Simulation summary

According to r2SCAN+SOC, Sc substituting for Nb in YNbSi (space group P4/nmm) (1 in 8) has an energy of substitution of 0.10 eV.
At the r2SCAN+rVV10 level, a Re(Mo) center in TaMoSi (space group P-62m) (1 in 9) shows an energy of substitution of -0.30 eV.
At the HSE06 level, the (010) surface of GaAl2Sb3 (space group Cc) (6.5 Å film) shows a computed lowest direct band-gap energy E_dir of 0.743 eV.
According to HISS, a (110)-oriented Nb2WCrC2 surface (space group P4mm) (8.9 Å film) has a density of states N(E) averaged over approximately EF ± 0.2 eV of 0.341 states/eV per atom.
According to HSE12s, a (010)-oriented Sc3Rh surface (space group Pnma) (12.6 Å film) (remark: doubtful: it includes the strain energy of another functional's geometry) has a specific surface energy of 1.37 J/m2.
According to PBEsol, a 2D sheet of BiTeCl (space group P6_3mc) (1 layer) has a me* of 0.14 m_e.
At the SOGGA level, RbSrCl3 (space group Pnma) (remark: doubtful) shows a mh* (harmonic average over directions) of 1.628 m_e.
According to PBEsol, Ba2SiSe3S (space group P2_1) (remark: doubtful) has a me* of 0.52 m_e.
At the DSH level, a neutral Zn vacancy in MgCd2ZnSe4 (space group P-42m) (32-atom cell) shows a computed energy gap between occupied and unoccupied states of 0.000 eV.
According to SevenNet-l3i5 (machine-learned potential), Ti6N2O (space group P-31m) has a softest optical mode frequency at q = 0 (negative if unstable) of 154.3 cm^-1.
According to PBEsol, a Ga(Al) center (next to 6 Al, 4 Ni and 4 Ru) in RuRhNiAl3 (space group P4mm) (1 in 12) has an energy of substitution of 0.57 eV.
At the HSE06 level, LiHFeAsO5 (space group P-1) (remark: not the ground state) shows a computed largest gap near EF of 3.326 eV, a computed energy gap between occupied and unoccupied states of 3.326 eV and a maximum local spin moment of 4.299 μ_B.
At the HSE06 level, a (11-20) slab of Ba3Au (about 14 Å thick, with Ag for the outermost Au) shows a density of states N(E) averaged over approximately EF ± 0.2 eV of 1.080 states/eV per atom.
According to PET-OMAD-S+D3(BJ) (machine-learned potential), Al2SnBr6 (space group R3) has a K0 of 13 GPa.
At the PBEsol level, a (110) slab of PtPdTe4 (about 12 Å thick (on the ordered crystal's own axes)) shows a workfunction of 4.78 eV.
According to PBEsol, CaYPt2 (space group Amm2) has a softest optical mode frequency at q = 0 (negative if unstable) of 73.41 cm^-1.